DFT results

We ran HISS+SOC on tetragonal barium gold silicide (BaAuSi₃) (#107) and found that its calculated energy gap is 0.0 eV.
When Ti6Cd2Cu (Fmmm) (+2.25% uniaxial strain along [010]) is calculated with HISS, the calculated energy gap is 0.0 eV.